First-principles data

## CuBeO2 in No. 131, temperature: 300, grain: 20
r2SCAN+U results
remark: without scattering by spins
lattice thermal conductivity in its best direction at 300 K by the Boltzmann equation in r2SCAN+U: 84.33 W/(m K)
mean lattice thermal conductivity with one isotope of each element at 300 K by the Boltzmann equation in r2SCAN+U: 74.64 W/(m K)
lattice thermal conductivity along a at 300 K by the Boltzmann equation in r2SCAN+U: 84.33 W/(m K)
lattice thermal conductivity along b at 300 K by the Boltzmann equation in r2SCAN+U: 84.33 W/(m K)
lattice thermal conductivity along c at 300 K by the Boltzmann equation in r2SCAN+U: 44.62 W/(m K)